Computed values

| Formula | Space group | Case | Method | Nearest-neighbour distance d_NN of Mn (neighbour: Se), charge -2 [Å] | off-center distance of the Mn dopant, charge state -2 [Å] |
|---|---|---|---|---|---|
| 2H-WSe₂ | P6₃/mmc, #194 | Mn_{W} defect | DD-RSH-CAM | 2.60 | 0.07 |